1. Pt (Fm-3m), free-standing [110] nanowire (d = 0.74 nm), 8 atoms per unit cell, competing magnetic state with local moments up to 0.46 μ_B summing to 2.26 μ_B: r2SCAN on rescaled PBEsol geometries (remark: functionals differ widely on its moments) energy per 8-atom cell relative to the spin state with moments of up to 0.74 μB summing to 3.43 μB 0.004 eV
2. Al3Sc (Pm-3m), free-standing [100] nanowire (d = 0.65 nm), 8-atom Al6Sc2 repeat unit, competing spin configuration, largest moment 0.09 μB, sum of moments 0.16 μB: DFT (r2SCAN) energy above the non-magnetic state per 8-atom cell -0.004 eV